Simulation summary

According to HSE06 (relaxed in HSE06), an O vacancy in amorphous InGaZnO4 of low density (4.75 g/cm³) (168-atom sample no. 3, Fermi level at the conduction band minimum, against ½O2) (remark: a learned potential made the glass; not checked against measurements) has an E_f + Em (lowest formation energy, long-range migration barrier), q = +2 of 4.33 eV.